Simulation summary

crystal, theory, remark, transition level above valence band (0/-1) [eV], transition level below conduction band (0/-1) [eV], transition level relative to the vacuum level (0/-1) [eV]
O-substitutional N in freestanding ML BiOCl, rev-vdW-DF2, one charge is never the lowest in HSE06 (negative U); such values missed their lab check, 0.37, 2.38, -7.29